Simulation summary

- In3GaP2Sb2 [Amm2]: HSE06 (remark: doubtful: the gap is so narrow that the bands may be inverted) average electron effective mass 0.04 m_0
- HfS2 [R-3m], 2D sheet, 2-layer stack: HSE06+D3 average electron effective mass 0.42 m_0
- Ba3Pb5Si4O16 [Pm]: r²SCAN average electron effective mass 1.11 m_0
- Cs2CuAuCl2Br4 [I4/mmm]: r²SCAN average electron effective mass 0.31 m_0